gaseous SrF, name: strontium monofluoride | binary-encounter-Bethe (BEB) theory on G0W0 levels//ωB97X-D3(BJ) (remark: not checked against measurements) | Maxwellian electron-impact ionization rate coefficient at T_e = 2 eV: 3.2e-15 m³/s | Maxwellian electron-impact ionization rate coefficient at T_e = 3 eV: 1.1e-14 m³/s | Maxwellian electron-impact ionization rate coefficient at T_e = 5 eV: 3.1e-14 m³/s | Maxwellian electron-impact ionization rate coefficient at T_e = 10 eV: 8.2e-14 m³/s
β-Si3N4(0001) with 6.0 NH2 and 6.0 NH per nm², band of the rock of NH2 bonded to Si (mixed with the motion of the slab's own bonds; 7 modes per cell) at the reacting site before the step N-H* + MoF6 → N-MoF5* + HF, 1.5 nm² cell | r2SCAN+rVV10 (remark: not checked against measurements; other bonds also changed, which the equation doesn't show) | per-cell infrared absorption intensity for light polarized normal to the surface: 13 km/mol
polar orthorhombic Hf0.5Zr0.5O2 (space group 29) with a cation-site Sn fraction of 6.25%, in-plane cell vectors of the polar phase's (001) plane scaled by -2% biaxial strain, own orientation of lowest energy, one special quasi-random Hf15Zr15Sn2O64 cell | r²SCAN (remark: not checked against measurements) | ΔE vs. polar Pca21 film: -19.3 meV per formula unit
quartz (silicon dioxide) (space group P3_221), pair made of a hydrogen interstitial and an oxygen vacancy, M_tot = 1 μ_B at q = 0, M_tot = 0 μ_B at q = -1, metastable state at q = 0 | r²SCAN (remark: one charge is never the lowest (negative U); such values missed their lab check) | Franck–Condon energy E_FC in final charge state 0, from the ground-state geometry of initial charge state -1: 2.09 eV | Franck–Condon energy E_FC in final charge state -1, from the ground-state geometry of initial charge state 0: 2.59 eV
post-reaction complex for the gas-phase ligand metathesis InHCl2 + SiH4 → InH2Cl + SiH3Cl, multiplicity = 1 | ωB97X-D3(BJ) | r(Si–Cl) for the bond made in the reaction: 2.10 Å | Mayer bond order (MBO) of the Si–Cl bond created during the reaction: 0.96
amorphous In-Ga-Zn oxide (In:Ga:Zn = 2:3:1), O atom (bonded to 1 In and 2 Ga; 3.72 Å from the defect) at interstitial H (charge +1; as a hydroxyl; nearest metals Ga at 2.4 Å, Ga at 2.5 Å, Ga at 3.2 Å, Ga at 3.2 Å and In at 3.5 Å) | HSE06 on r2SCAN geometries (remark: such values missed their lab check; a learned potential made the glass; includes a lasting rearrangement of the glass) | nuclear quadrupole coupling constant C_Q of ¹⁷O: 6.14 MHz
amorphous InGaZnO4 slab bearing 6.9 OH per square nanometer of surface, band of the antisymmetric C-H stretch of CH3 bonded to Al (4 modes per cell) at the reacting site before the step O-H* + O-AlMe2* → (O)2AlMe* + CH4 (earlier: AlMe3 monomer binds at O-H and loses Me as CH4), simulation cell of 1.2 nm² | PBEsol (remark: not checked against measurements; one small patch, and a learned potential made the glass; rough, from few k-points) | infrared intensity per cell, sum of the two in-plane polarizations: 73 km/mol
indium zinc oxide (amorphous, 1 In per 5 Zn), O atom (bonded to 2 In and 2 Zn; 3.12 Å from the defect) at two interstitial H from a split H2 (charge 0; as one H on metal and a hydroxyl; the metals nearest to either H are Zn at 1.7 Å, Zn at 1.7 Å, Zn at 2.3 Å, Zn at 2.4 Å and Zn at 2.6 Å) | LAK on r2SCAN geometries (remark: such values missed their lab check; a learned potential made the glass) | nuclear quadrupole coupling constant C_Q of ¹⁷O: 2.49 MHz
surface-hydroxylated anatase TiO2(001) (4.7 OH_t/nm²), surface O atom (bonded to 2 Ti, and to Ti of the adsorbate; 1.0 Å below the adsorbate-free surface's top heavy atom) beside the adsorbed product of the step O-Ti(OMe)3* + H2O → O-Ti(OH)(OMe)2* + MeOH (earlier: Ti(OMe)4 monomer binds at O-H and loses OMe as MeOH), adsorbed at a surface density of 0.78 × 10¹⁴ per cm² | r2SCAN+rVV10 (remark: the real surface's full reconstruction is left out; the product may have lower forms) | shortest O-Ti bond distance: 1.98 Å | longest O–Ti bond length: 2.34 Å | substrate–adsorbate bond distance d(O–Ti): 1.87 Å
gas-phase protolysis MoHCp(CO)3 + HI → MoHI(CO)3 + CpH | ωB97M-V//ωB97X-D3(BJ) | Eckart-barrier tunneling enhancement factor at the highest saddle point at 100 °C: 1 | Eckart-barrier tunneling enhancement factor at the highest saddle point at 200 °C: 1 | Eckart-barrier tunneling enhancement factor at the highest saddle point at 300 °C: 1 | Eckart-barrier tunneling enhancement factor at the highest saddle point at 400 °C: 1
diffusion of the pair of substitutional Zn and a vacancy on Ni sites along the Σ3 (111)[1-10] symmetric tilt grain boundary in CsCl-type NiAl | PBEsol (remark: not checked against measurements) | defect segregation energy, E_seg, from the NiAl bulk to the boundary (negative for attraction): -0.68 eV
CHOH(ads) → HCO(ads) + H(ads) on HfSi(210) (Si termination, b < c < a setting) | harmonic transition-state theory on optB88-vdW//rev-vdW-DF2 (remark: the same calculation in rev-vdW-DF2 missed its lab check on barriers) | base-10 logarithm of the forward reaction rate constant in s⁻¹ at 200 °C: 6.1 | base-10 logarithm of the forward reaction rate constant in s⁻¹ at 300 °C: 7.3 | base-10 logarithm of the forward reaction rate constant in s⁻¹ at 400 °C: 8.1 | common logarithm of the rate constant of the back reaction in s⁻¹ per site, at 300 °C and unit coverages: 1.7